{"formula": "NaLi₄I₅", "sg": "I4/mmm", "xc": "r2SCAN+rVV10", "mean net atomic charge of Na from Bader analysis [e]": 0.85, "mean net atomic charge of Li from Bader analysis [e]": 0.91, "mean net atomic charge of I from Bader analysis [e]": -0.90}
{"formula": "CaCu₃Pt₄O₁₂", "sg": "Im3̄", "xc": "r2SCAN", "mean net atomic charge of Ca from Bader analysis [e]": 1.64, "mean net atomic charge of Cu from Bader analysis [e]": 1.22, "mean net atomic charge of Pt from Bader analysis [e]": 1.64, "mean net atomic charge of O from Bader analysis [e]": -0.99}